First-principles data

Task: estimate the PBEsol result for monoclinic CaMgC2N4 [C2/m].
Answer: B0 87 GPa

Task: estimate the PBE result for a substitutional Si impurity at the Bi site (4-fold site) in orthorhombic CaBi2O4 [Imma] (sublattice concentration 1/8) (remark: doubtful).
Answer: net spin magnetic moment per cell 0.056 μB and largest single-site spin moment (m_max) 0.006 μB

Q: What does HSEsol give for monoclinic Ba2Sc4HfZrO12 [Pm]?
A: The calculated bandgap energy is 4.98 eV.

Q: What does PET-OMAD-S+D3(BJ) (machine-learned potential) give for Sb substituting for Mg (site 1 of 3) in Mg3PAs [Pm] (1 in 18)?
A: The substitutional energy is 2.96 eV.

Task: estimate the PBEsol result for the neutral Li interstitial in tetragonal CuIn2O4 [I4_1/amd] (calculated in a cell of 28 atoms).
Answer: largest single-site spin moment (m_max) 0.531 μB

Q: What does GFN1-xTB (tight binding) give for tetragonal Si2SnGe [P-4m2]?
A: The B0 is 74 GPa.

Task: estimate the PBE result for MoSi2-type Au2Al.
Answer: N(E) within ~0.2 eV of EF 0.239 states/eV per atom and ⟨vF⟩ 11.55 10⁵ m/s

Task: estimate the PBEsol result for the (0001) surface of ilmenite-type LiNbO3 [R-3] (14.2 Å film).
Answer: surface formation energy 0.28 J/m2